First-principles data

When the isolated neutral Cr–As diatomic system (best candidate found for the electronic ground state) is calculated with scalar-relativistic r²SCAN, the energy of the next electron configuration found above the lowest at 1.3 Å separation is 0.31 eV, the energy of the next electron configuration found above the lowest at 1.4 Å separation is 0.30 eV, the energy of the next electron configuration found above the lowest at 1.5 Å separation is 0.84 eV and the energy of the next electron configuration found above the lowest at 2.2 Å separation is 0.82 eV.
We ran scalar-relativistic r²SCAN on the isolated neutral Ne–Nb diatomic system (best candidate found for the electronic ground state) and found that its energy of the next electron configuration found above the lowest at 2.2 Å separation is 0.60 eV, its energy of the next electron configuration found above the lowest at 2.4 Å separation is 0.39 eV and its energy of the next electron configuration found above the lowest at 2.6 Å separation is 0.25 eV.
When an isolated pair of neutral Sb and W atoms (lowest electronic state found) is calculated with scalar-relativistic r²SCAN, the energy of the next electron configuration found above the lowest at 0.4 Å separation is 0.21 eV, the energy of the next electron configuration found above the lowest at 1.2 Å separation is 0.62 eV, the energy of the next electron configuration found above the lowest at 1.3 Å separation is 0.40 eV, the energy of the next electron configuration found above the lowest at 1.4 Å separation is 0.93 eV, the energy of the next electron configuration found above the lowest at 1.5 Å separation is 0.42 eV and the energy of the next electron configuration found above the lowest at 1.6 Å separation is 0.99 eV.
When the isolated neutral Br–Zr diatomic system (best candidate found for the electronic ground state) is calculated with scalar-relativistic r²SCAN, the energy of the next electron configuration found above the lowest at 1.3 Å separation is 0.58 eV, the energy of the next electron configuration found above the lowest at 1.4 Å separation is 0.02 eV, the energy of the next electron configuration found above the lowest at 1.5 Å separation is 0.14 eV, the energy of the next electron configuration found above the lowest at 1.6 Å separation is 0.11 eV, the energy of the next electron configuration found above the lowest at 1.8 Å separation is 0.12 eV and the energy of the next electron configuration found above the lowest at 2 Å separation is 0.12 eV.
We ran scalar-relativistic r²SCAN on an isolated pair of neutral He and Se atoms (lowest electronic state found) and found that its energy of the next electron configuration found above the lowest at 2.8 Å separation is 0.09 eV.
We ran scalar-relativistic r²SCAN on the isolated neutral Cr–Os diatomic system (best candidate found for the electronic ground state) and found that its energy of the next electron configuration found above the lowest at 1.3 Å separation is 0.12 eV, its energy of the next electron configuration found above the lowest at 1.4 Å separation is 0.35 eV, its energy of the next electron configuration found above the lowest at 1.5 Å separation is 0.14 eV, its energy of the next electron configuration found above the lowest at 1.6 Å separation is 0.94 eV, its energy of the next electron configuration found above the lowest at 1.8 Å separation is 0.34 eV and its energy of the next electron configuration found above the lowest at 2 Å separation is 0.24 eV.
When the isolated neutral As–Au diatomic system (best candidate found for the electronic ground state) is calculated with scalar-relativistic r²SCAN, the energy of the next electron configuration found above the lowest at 1.5 Å separation is 0.99 eV.
We ran scalar-relativistic r²SCAN on the isolated neutral Xe–Ba diatomic system (best candidate found for the electronic ground state) and found that its energy of the next electron configuration found above the lowest at 3.5 Å separation is 0.40 eV, its energy of the next electron configuration found above the lowest at 3.75 Å separation is 0.40 eV, its energy of the next electron configuration found above the lowest at 4 Å separation is 0.41 eV and its energy of the next electron configuration found above the lowest at 4.4 Å separation is 0.45 eV.
We ran scalar-relativistic r²SCAN on an isolated pair of neutral Ni and Lu atoms (lowest electronic state found) and found that its energy of the next electron configuration found above the lowest at 0.4 Å separation is 0.30 eV, its energy of the next electron configuration found above the lowest at 0.5 Å separation is 0.16 eV, its energy of the next electron configuration found above the lowest at 0.6 Å separation is 0.07 eV, its energy of the next electron configuration found above the lowest at 0.8 Å separation is 0.29 eV, its energy of the next electron configuration found above the lowest at 0.9 Å separation is 0.11 eV and its energy of the next electron configuration found above the lowest at 1 Å separation is 0.40 eV.
We ran scalar-relativistic r²SCAN on an isolated pair of neutral Nb and Hf atoms (lowest electronic state found) and found that its energy of the next electron configuration found above the lowest at 0.35 Å separation is 0.10 eV, its energy of the next electron configuration found above the lowest at 0.4 Å separation is 0.74 eV, its energy of the next electron configuration found above the lowest at 0.9 Å separation is 0.40 eV, its energy of the next electron configuration found above the lowest at 1.2 Å separation is 0.35 eV, its energy of the next electron configuration found above the lowest at 1.3 Å separation is 0.47 eV and its energy of the next electron configuration found above the lowest at 1.5 Å separation is 0.84 eV.
We ran scalar-relativistic r²SCAN on the isolated neutral Ne–V diatomic system (best candidate found for the electronic ground state) and found that its energy of the next electron configuration found above the lowest at 0.4 Å separation is 0.54 eV, its energy of the next electron configuration found above the lowest at 0.6 Å separation is 0.98 eV, its energy of the next electron configuration found above the lowest at 0.7 Å separation is 0.24 eV, its energy of the next electron configuration found above the lowest at 0.8 Å separation is 0.27 eV, its energy of the next electron configuration found above the lowest at 0.9 Å separation is 0.53 eV and its energy of the next electron configuration found above the lowest at 1 Å separation is 0.16 eV.
We ran scalar-relativistic r²SCAN on the isolated neutral Fe–Au diatomic system (best candidate found for the electronic ground state) and found that its energy of the next electron configuration found above the lowest at 0.6 Å separation is 0.13 eV, its energy of the next electron configuration found above the lowest at 0.7 Å separation is 0.32 eV, its energy of the next electron configuration found above the lowest at 0.8 Å separation is 0.38 eV, its energy of the next electron configuration found above the lowest at 0.9 Å separation is 0.52 eV, its energy of the next electron configuration found above the lowest at 1 Å separation is 0.78 eV and its energy of the next electron configuration found above the lowest at 1.1 Å separation is 0.93 eV.